{"compound": "bare Ru(0001)", "system": "reaction Ru(EtCp)2 → C14H17Ru* + H* (by C-H scission; Ru(EtCp)2 = bis(ethylcyclopentadienyl)ruthenium) at a full inhibitor layer of methoxytrimethylsilane (bound by SiMe3(OMe) → SiC4H11O* + ½ H2; 2.5 per nm²), 1.57 nm² cell", "method": "r2SCAN+rVV10", "remark": "not checked against measurements", "reaction energy from the separated reactants to the adsorbed products [eV]": -0.41}
{"compound": "OH-terminated SiO2(101) (α-cristobalite, single silanols, 4.9 OH nm⁻²)", "system": "etch step (*O)3Si(SH) + HCl(g) → (*O)2SiCl(SH) + *OH (HCl breaking the Si-O back bond), 1.63 nm² surface cell", "method": "r2SCAN+rVV10", "remark": "not checked against measurements", "pre-reaction adsorption energy (negative = favorable) [eV]": -0.41, "energy of the product state with respect to the non-interacting reactants [eV]": 0.92, "energy of reaction from isolated reactants to product at the most favorable site sampled [eV]": 0.06}
{"compound": "entrance-channel complex of the gas-phase MoCl4 + SiHCl3 → Mo(SiCl3)Cl3 + HCl silylation", "system": "on the triplet surface", "method": "ωB97X-D3(BJ)", "Mo–Cl separation for the bond that undergoes scission in the reaction [angstrom]": 2.24, "Mayer bond order of the reaction's scissile Mo–Cl bond": 1.08, "H–Si separation for the bond that undergoes scission in the reaction [angstrom]": 1.46, "Mayer bond order of the reaction's scissile H–Si bond": 0.94, "Mo-Si internuclear distance for the bond formed in going from reactants to products [angstrom]": 3.78, "Mayer bond order of the new Mo–Si bond made by the reaction": 0.00}
{"compound": "amorphous InGaZnO4 with 6.9 OH per nm²", "system": "reaction O-Hf(NMe2)3* + H2O → O-Hf(NMe2)2(OH)* + HNMe2 (co-reactant's ligand exchange; following O-H* + Hf(NMe2)4 → O-Hf(NMe2)3* + HNMe2; the grafted Hf is bonded to one O and one OH of the surface), 1.16 nm² cell", "method": "r2SCAN+rVV10", "remark": "one patch of a glass that a learned potential made; other bonds change too; the saddle covers only a later part of the step", "zero point energy correction to the activation barrier from the path's start [eV]": -0.04, "ΔZPE of the transition state relative to the separated reactants [eV]": 0.16}